First-principles data

Q: What does r²SCAN ΔSCF on r²SCAN+rVV10 geometries give for a Si atom (in SiH; bonded to H, and to 3 O of the surface) of reacted SiH2I2 (split into SiH (on O), H (on Al) and 2 × I (on Al)) on Al$_2$O$_3$(0001) (α phase, clean surface) (surface coverage 0.73 nm⁻²) (remark: not checked against measurements; other products may be lower)?
A: The Si 2p3/2 core-level shift (CLS) referenced to Si with 2 H and 2 I neighbors in the free SiH$_2$I$_2$ molecule is -1.37 eV, the initial-state contribution to the Si 2p3/2 core-level shift relative to Si bonded to 2 H and 2 I in gas-phase SiH$_2$I$_2$ is -1.19 eV and the Si 2p3/2 final-state shift with respect to Si bonded to 2 H and 2 I in the free SiH$_2$I$_2$ molecule is -0.18 eV.

Task: estimate the r²SCAN ΔSCF on r²SCAN+rVV10 geometries result for a Si atom (in Cl5Si2; bonded to 3 Cl and Si) of reacted Si2Cl6 (split into Cl5Si2 (on Si) and Cl (on Si)) on Si(100)-p(2×2) (clean, buckled dimers) (surface coverage 0.85 nm⁻²) (remark: not checked against measurements; other products may be lower).
Answer: ΔBE(Si 2p3/2) vs. Si bonded to 3 Cl and Si in Si$_2$Cl$_6$(g) -1.30 eV, ΔBE_initial-state(Si 2p3/2) vs. Si bonded to 3 Cl and Si in Si$_2$Cl$_6$(g) 0.23 eV and final-state contribution to the Si 2p3/2 core-level shift relative to Si bonded to 3 Cl and Si in gas-phase Si$_2$Cl$_6$ -1.53 eV

Q: What does PBEsol ΔSCF on r²SCAN+rVV10 geometries give for a Si atom (in C3H9Si; bonded to 3 C, and to N of the surface) of reacted SiMe3Cl (split into C3H9Si (on N) and Cl (on Hf)) on aminated m-HfO$_2$(001) with 3.8 bridging NH$_2$/nm² and 3.8 bridging OH/nm² (surface coverage 0.95 nm⁻²) (remark: not checked against measurements; the surface is metastable, as it has a lower form; other products may be lower)?
A: The ΔBE(Si 2p3/2) vs. Si bonded to 3 C and 1 Cl in Me3SiCl(g) is -1.45 eV.

Task: estimate the PBEsol ΔSCF on r²SCAN+rVV10 geometries result for a Si atom (bonded to 3 C and Cl) of intact adsorbed SiMe3Cl on adsorbate-free Mo(110) (surface coverage 0.89 nm⁻²) (remark: not checked against measurements; at best metastable, as a reacted form is lower).
Answer: chemical shift of the silicon 2p3/2 binding energy relative to Si with 3 C and one Cl as neighbours in chlorotrimethylsilane vapour, with the surface's pre-adsorption work function added -0.76 eV